Calculated properties

We ran rev-vdW-DF2 on the reaction PtO(cod)* → PtO* + cod* on Pt(111) (cod: 1,5-cyclooctadiene) (remark: a much lower path may exist; DFT didn't follow the whole path) and found that its stretched Pt-C bond length in the TS geometry (bond breaking) is 2.87 Å, its TS imaginary mode frequency with a frozen slab (absolute value) is 114 cm-1, its net adsorbate charge at the transition state from Bader analysis is -0.06 e and its change in forward activation energy on including zero-point energy is -0.10 eV.